{"compound": "Ru3Ti", "space_group": "Imm2", "method": "PET-OMat-S (machine-learned potential)", "remark": "without LO-TO splitting", "highest-frequency Γ mode without LO–TO splitting [cm-1]": 220}